Computed values

Formula; Symmetry; Method; Result
triclinic C13H12N2O2; P-1; r²SCAN+SOC; "VB spin splitting 0.00 meV; valence-band spin-splitting constant 0.00 eV Å; spin-orbit-induced spin splitting in the conduction band 0.00 meV; CB spin-splitting coefficient α 0.00 eV Å"
C16H11MnN4O3; P-1; r²SCAN+SOC; "VB spin splitting 0.00 meV; valence-band spin-splitting constant 0.00 eV Å; spin-orbit-induced spin splitting in the conduction band 0.00 meV; CB spin-splitting coefficient α 0.00 eV Å"
MgScInBr6; P312; r²SCAN+SOC; "VB spin splitting 0.00 meV; valence-band spin-splitting constant 0.08 eV Å; spin-orbit-induced spin splitting in the conduction band 0.00 meV; CB spin-splitting coefficient α 0.05 eV Å"
Cu2GaBS4; I-4; r²SCAN+SOC; "VB spin splitting 5 meV; valence-band spin-splitting constant 0.10 eV Å; spin-orbit-induced spin splitting in the conduction band 0.00 meV"
orthorhombic MgZrN2; Pnma; r²SCAN+SOC; "VB spin splitting 0.00 meV; valence-band spin-splitting constant 0.00 eV Å; spin-orbit-induced spin splitting in the conduction band 0.00 meV; CB spin-splitting coefficient α 0.00 eV Å"
hexagonal Al5C3N; P6_3mc; r²SCAN+SOC; "VB spin splitting 0.00 meV; spin-orbit-induced spin splitting in the conduction band 0.00 meV"
orthorhombic NH4Al(BH4)4; Fddd; r²SCAN+SOC; "VB spin splitting 0.00 meV; valence-band spin-splitting constant 0.00 eV Å; spin-orbit-induced spin splitting in the conduction band 0.00 meV; CB spin-splitting coefficient α 0.00 eV Å"
triclinic C7H9N2NaO6; P-1; r²SCAN+SOC; "VB spin splitting 0.00 meV; valence-band spin-splitting constant 0.00 eV Å; spin-orbit-induced spin splitting in the conduction band 0.00 meV; CB spin-splitting coefficient α 0.00 eV Å"
pyrochlore Sc2Si2O7; -; r²SCAN+SOC; "VB spin splitting 0.00 meV; valence-band spin-splitting constant 0.00 eV Å; spin-orbit-induced spin splitting in the conduction band 0.00 meV; CB spin-splitting coefficient α 0.00 eV Å"
triclinic C12H12BN8O4PbRe; P-1; r²SCAN+SOC; "VB spin splitting 0.00 meV; valence-band spin-splitting constant 0.00 eV Å; spin-orbit-induced spin splitting in the conduction band 0.00 meV; CB spin-splitting coefficient α 0.00 eV Å"
AlOF; Pmmn; r²SCAN+SOC; "VB spin splitting 0.00 meV; valence-band spin-splitting constant 0.00 eV Å; spin-orbit-induced spin splitting in the conduction band 0.00 meV; CB spin-splitting coefficient α 0.00 eV Å"
monoclinic Cs2ThCl4F2; C2/m; r²SCAN+SOC; "VB spin splitting 0.00 meV; valence-band spin-splitting constant 0.00 eV Å; spin-orbit-induced spin splitting in the conduction band 0.00 meV; CB spin-splitting coefficient α 0.00 eV Å"
monoclinic SrPt(PO4)2; C2/m; r²SCAN+SOC; "VB spin splitting 0.00 meV; valence-band spin-splitting constant 0.00 eV Å; spin-orbit-induced spin splitting in the conduction band 0.00 meV; CB spin-splitting coefficient α 0.00 eV Å"
orthorhombic TlAg2PO4; I222; r²SCAN+SOC; "VB spin splitting 0.00 meV; valence-band spin-splitting constant 0.06 eV Å; spin-orbit-induced spin splitting in the conduction band 3 meV; CB spin-splitting coefficient α 0.13 eV Å"
monoclinic NaBaPS4; P2_1/m; r²SCAN+SOC; "VB spin splitting 0.00 meV; valence-band spin-splitting constant 0.00 eV Å; spin-orbit-induced spin splitting in the conduction band 0.00 meV; CB spin-splitting coefficient α 0.00 eV Å"
trigonal Sc2CBr2; P-3m1; r²SCAN+SOC; "VB spin splitting 0.00 meV; valence-band spin-splitting constant 0.00 eV Å; spin-orbit-induced spin splitting in the conduction band 0.00 meV; CB spin-splitting coefficient α 0.00 eV Å"